Crystal	Case	Functional	Remark	Result
InGaZnO4 quenched into the amorphous state at 3 K ps⁻¹	O atom (bonded to 2 In and 2 Zn; 3.94 Å from the defect) at interstitial H (charge +1; as a hydroxyl; nearest metals Ga at 2.3 Å, In at 2.5 Å, In at 2.8 Å, In at 3.1 Å and Zn at 3.2 Å)	LAK on r2SCAN geometries	such values missed their lab check; a learned potential made the glass	NQCC C_Q for ¹⁷O 1.82 MHz
amorphous oxide of Ga and Zn in the atomic ratio 1:2	O atom (bonded to 1 Ga and 3 Zn at 1.84 to 2.20 Å), pristine structure from quench run 1	LAK on r2SCAN geometries	such values missed their lab check; a learned potential made the glass; the sign means little, as η is near 1	NQCC C_Q for ¹⁷O 3.22 MHz
amorphous In-Ga-Zn-O (In:Ga:Zn = 4:2:3)	O atom (bonded to 2 In and 1 Ga; 3.07 Å from the defect) at an O vacancy (charge +2; the missing O was bonded to 3 In and 1 Ga; nearest metals In at 2.0 Å, In at 2.4 Å, In at 2.7 Å, Ga at 2.9 Å and In at 3.2 Å)	r2SCAN meta-GGA	such values missed their lab check; a learned potential made the glass	NQCC C_Q for ¹⁷O 4.44 MHz; electric field gradient asymmetry parameter 0.56
amorphous In-Ga-Zn-O (In:Ga:Zn = 2:1:2)	O atom (bonded to 2 In and 1 Zn; 2.72 Å from the defect) at interstitial H (charge -1; as a hydroxyl; nearest metals Zn at 2.3 Å, In at 2.5 Å, Zn at 2.5 Å, In at 2.6 Å and Ga at 2.7 Å)	HSE06 on r2SCAN geometries	such values missed their lab check; a learned potential made the glass; it may ionize in a larger cell; metals trap two of the electrons, and in HSE06 such forms are almost never as stable as charge +1; includes a lasting rearrangement of the glass	NQCC C_Q for ¹⁷O 5.32 MHz
amorphous In-Ga oxide (In:Ga = 1:1)	O atom (bonded to 1 In and 2 Ga; 2.31 Å from the defect) at an O vacancy holding two H (charge +2; as one H on metal and a hydroxyl; the missing O was bonded to 1 In and 2 Ga; nearest metals Ga at 1.8 Å, Ga at 1.9 Å, In at 2.4 Å, Ga at 3.4 Å and In at 3.8 Å)	r2SCAN meta-GGA	such values missed their lab check; a learned potential made the glass	NQCC C_Q for ¹⁷O 4.31 MHz; electric field gradient asymmetry parameter 0.81
amorphous In-Ga-Zn-O (In:Ga:Zn = 2:1:1)	O atom (bonded to 2 In, 1 Ga and 1 Zn; 3.71 Å from the defect) at interstitial H (charge -1; as H on metal; nearest metals In at 1.9 Å, In at 1.9 Å, In at 2.9 Å, Zn at 3.3 Å and Ga at 3.4 Å)	HSE06 on r2SCAN geometries	such values missed their lab check; a learned potential made the glass; usually not the lowest form at this charge	NQCC C_Q for ¹⁷O 3.15 MHz
amorphous oxide of In and Ga in the atomic ratio 1:5	O atom (bonded to 2 In and 1 Ga; 3.40 Å from the defect) at an O vacancy holding two H (charge 0; as two H on metals; the missing O was bonded to 1 In and 3 Ga; nearest metals Ga at 2.1 Å, Ga at 2.1 Å, In at 2.3 Å, Ga at 2.8 Å and In at 3.5 Å)	r2SCAN meta-GGA	such values missed their lab check; a learned potential made the glass	NQCC C_Q for ¹⁷O 5.53 MHz; electric field gradient asymmetry parameter 0.66
amorphous In-Ga-Zn-O (In:Ga:Zn = 2:3:1)	O atom (bonded to 1 In and 2 Ga; 3.01 Å from the defect) at an O vacancy (charge +2; the missing O was bonded to 1 In and 2 Ga; nearest metals In at 2.1 Å, Ga at 2.3 Å, Ga at 2.5 Å, Ga at 2.6 Å and Ga at 3.5 Å)	HSE06 on r2SCAN geometries	such values missed their lab check; a learned potential made the glass	NQCC C_Q for ¹⁷O -4.34 MHz
amorphous oxide of In and Zn in the atomic ratio 5:1	O atom (bonded to 2 In and 1 Zn at 1.93 to 2.09 Å), pristine structure from quench run 2	r2SCAN with semicore states	such values missed their lab check; a learned potential made the glass	NQCC C_Q for ¹⁷O 4.75 MHz
amorphous In-Ga-Zn oxide (In:Ga:Zn = 2:2:1)	O atom (bonded to 1 In, 1 Ga and 1 Zn; 2.72 Å from the defect) at interstitial H (charge -1; as a hydroxyl; nearest metals Ga at 2.3 Å, In at 2.4 Å, In at 2.4 Å, Zn at 2.5 Å and Ga at 2.5 Å)	HSE06 on r2SCAN geometries	such values missed their lab check; a learned potential made the glass; it may ionize in a larger cell; metals trap two of the electrons, and in HSE06 such forms are almost never as stable as charge +1; the sign means little, as η is near 1	NQCC C_Q for ¹⁷O 3.21 MHz
amorphous In-Ga-Zn-O (In:Ga:Zn = 1:1:4)	O atom (bonded to 1 Ga and 3 Zn; 3.95 Å from the defect) at interstitial H (charge -1; as a hydroxyl; nearest metals In at 2.5 Å, Zn at 2.7 Å, Zn at 2.7 Å, Zn at 2.7 Å and Zn at 2.7 Å)	HSE06 on r2SCAN geometries	such values missed their lab check; a learned potential made the glass; metals trap two of the electrons, and in HSE06 such forms are almost never as stable as charge +1; includes a lasting rearrangement of the glass	NQCC C_Q for ¹⁷O 1.39 MHz
amorphous In-Ga-Zn-O (In:Ga:Zn = 1:3:2)	O atom (bonded to 1 In, 2 Ga and 1 Zn at 1.89 to 2.30 Å), pristine structure from quench run 7	LAK on r2SCAN geometries	such values missed their lab check; a learned potential made the glass; the sign means little, as η is near 1	NQCC C_Q for ¹⁷O -1.62 MHz
amorphous In-Ga-Zn oxide (In:Ga:Zn = 1:2:1)	O atom (bonded to 1 In, 1 Ga and 1 Zn; to 1 In, 1 Ga and 2 Zn without the defect; 3.18 Å from the defect) at an O vacancy (charge +2; the missing O was bonded to 1 In and 2 Ga; nearest metals Ga at 2.1 Å, In at 2.4 Å, Ga at 2.5 Å, Ga at 3.2 Å and Ga at 3.4 Å)	LAK on r2SCAN geometries	such values missed their lab check; a learned potential made the glass	NQCC C_Q for ¹⁷O 2.29 MHz
amorphous In-Ga-Zn-O (In:Ga:Zn = 3:1:1)	O atom (bonded to 2 In and 2 Ga at 1.87 to 2.56 Å), pristine structure from quench run 2	HSE06 on r2SCAN geometries	such values missed their lab check; a learned potential made the glass	NQCC C_Q for ¹⁷O 4.58 MHz
amorphous In-Ga-Zn-O (In:Ga:Zn = 5:1:3)	O atom (bonded to 3 In and 1 Zn at 2.01 to 2.25 Å), pristine structure from quench run 1	LAK on r2SCAN geometries	such values missed their lab check; a learned potential made the glass; the sign means little, as η is near 1	NQCC C_Q for ¹⁷O 1.82 MHz
amorphous In-Ga-Zn-O (In:Ga:Zn = 3:1:2)	O atom (bonded to 2 In and 2 Zn at 1.91 to 2.37 Å), pristine structure from quench run 2	HSE06 on r2SCAN geometries	such values missed their lab check; a learned potential made the glass	NQCC C_Q for ¹⁷O -2.55 MHz
am-In2O3	O atom (bonded to 4 In; 3.01 Å from the defect) at an O vacancy holding one H (charge -1; as H on metal; the missing O was bonded to 3 In; nearest metals In at 2.1 Å, In at 2.4 Å, In at 2.5 Å, In at 3.2 Å and In at 3.6 Å)	LAK on r2SCAN geometries	such values missed their lab check; a learned potential made the glass; it may ionize in a larger cell; metals trap two of the electrons, and in HSE06 such forms are almost never as stable as charge +1; includes a lasting rearrangement of the glass	NQCC C_Q for ¹⁷O -3.00 MHz
amorphous In-Ga-Zn-O (In:Ga:Zn = 1:1:2)	O atom (neighbours Ga at 1.89 Å (which has 4 O), Zn at 1.97 Å (4 O), Zn at 2.01 Å (4 O), Zn at 2.04 Å (4 O); 2.21 Å from the defect) at an O vacancy (charge +2; the missing O was bonded to 2 Ga and 1 Zn; nearest metals Ga at 1.7 Å, Zn at 1.9 Å, Ga at 1.9 Å, Zn at 3.3 Å and In at 3.3 Å)	HSE06 on r2SCAN geometries	such values missed their lab check; a learned potential made the glass; the structure isn't a minimum in HSE06; includes a lasting rearrangement of the glass	NQCC C_Q for ¹⁷O 2.55 MHz; electric field gradient asymmetry parameter 0.55
amorphous oxide of In and Zn in the atomic ratio 1:1	O atom (bonded to 3 In and 1 Zn; 2.80 Å from the defect) at an O vacancy (charge +2; the missing O was bonded to 2 In and 1 Zn; nearest metals In at 2.0 Å, In at 2.1 Å, Zn at 2.8 Å, Zn at 3.3 Å and Zn at 3.5 Å)	HSE06 on r2SCAN geometries	such values missed their lab check; a learned potential made the glass	NQCC C_Q for ¹⁷O 4.21 MHz
amorphous In-Ga-Zn-O (In:Ga:Zn = 3:2:1)	O atom (bonded to 2 In and 1 Ga at 1.83 to 2.20 Å), pristine structure from quench run 2	LAK on r2SCAN geometries	such values missed their lab check; a learned potential made the glass	NQCC C_Q for ¹⁷O 4.60 MHz
amorphous In-Ga-Zn-O (In:Ga:Zn = 1:4:1)	O atom (bonded to 1 In, 1 Ga and 1 Zn; to 1 In, 1 Ga and 2 Zn without the defect; 3.25 Å from the defect) at interstitial H (charge -1; as a hydroxyl; nearest metals Ga at 2.4 Å, Zn at 2.6 Å, In at 2.8 Å, In at 2.9 Å and Ga at 3.2 Å)	r2SCAN meta-GGA	such values missed their lab check; a learned potential made the glass; metals trap two of the electrons, and in HSE06 such forms are almost never as stable as charge +1	NQCC C_Q for ¹⁷O 4.93 MHz; electric field gradient asymmetry parameter 0.55
amorphous In-Ga-Zn-O (In:Ga:Zn = 4:1:1)	O atom (bonded to 2 In and 2 Zn; 2.89 Å from the defect) at an O vacancy holding one H (charge +1; as H on metal; the missing O was bonded to 3 In and 1 Ga; nearest metals In at 2.2 Å, In at 2.3 Å, Zn at 2.8 Å, In at 2.8 Å and Ga at 3.3 Å)	HSE06 on r2SCAN geometries	such values missed their lab check; a learned potential made the glass	NQCC C_Q for ¹⁷O -1.37 MHz
amorphous In-Ga-Zn-O (In:Ga:Zn = 1:3:6)	O atom (bonded to 1 In, 1 Ga and 2 Zn at 2.01 to 2.19 Å), pristine structure from quench run 2	r2SCAN with semicore states	such values missed their lab check; a learned potential made the glass; the sign means little, as η is near 1	NQCC C_Q for ¹⁷O 2.70 MHz
amorphous oxide of In and Zn in the atomic ratio 1:3	O atom (bonded to 2 In and 2 Zn; 3.18 Å from the defect) at an O vacancy (charge 0; the missing O was bonded to 1 In and 3 Zn; nearest metals Zn at 1.7 Å, Zn at 1.8 Å, In at 2.0 Å, Zn at 2.4 Å and In at 3.3 Å)	HSE06 on r2SCAN geometries	such values missed their lab check; a learned potential made the glass	NQCC C_Q for ¹⁷O -1.65 MHz